Calculated properties

compound & space group & measured & method & E$_f$ [eV per atom] \\
\hline
orthorhombic MgRa$_2$As$_2$ & Ibam & - & r2SCAN+rVV10 & -1.16 \\
tetragonal CoFeTa$_4$ & I422 & - & r²SCAN & -0.08 \\
orthorhombic RhAg$_3$F$_6$ & Fmmm & - & r²SCAN & -1.40 \\
tetragonal SnCdTl$_2$Se$_4$ & I$\bar{4}$2m & - & r2SCAN+rVV10 & -0.56 \\
orthorhombic InZn$_5$Hf$_6$ & Immm & - & r²SCAN & -0.20 \\
rhombohedral Al$_4$Pd$_2$RuLa & R$\bar{3}$m & - & r²SCAN & -0.79 \\
YIn2 & P6/mmm & - & r²SCAN & -0.54 \\
rhombohedral CoSrGe$_2$ & R$\bar{3}$m & - & r²SCAN & -0.35 \\
tetragonal PdTiHf$_4$ & P4/mmm & - & r²SCAN & -0.20 \\
monoclinic Ru$_3$CdBa$_4$O$_{12}$ & C2/m & - & r²SCAN & -2.06 \\
tetragonal MnSrBaO$_4$ & I4mm & - & r2SCAN+U & -2.67 \\
cubic IrNaFr$_2$F$_6$ & Fm$\bar{3}$m & - & r²SCAN & -2.49 \\
orthorhombic Bi$_5$AuCa$_6$ & Cmmm & - & r2SCAN+rVV10 & -0.85 \\
trigonal Y$_2$H$_2$IBr$_3$ & P3m1 & - & r2SCAN+rVV10 & -1.66 \\
tetragonal GaZr$_4$Ge$_7$ & I$\bar{4}$m2 & - & r²SCAN & -0.64 \\
orthorhombic PbAg$_2$GeS$_4$ & Ama2 & PbAg2GeS4 (phase not stated): formation enthalpy = -303.6 kJ/mol, or -0.3933 eV/atom (298 K, saturated solid solution based on the compound, extrapolated from 240-290 C, EMF) & r²SCAN & -0.41 \\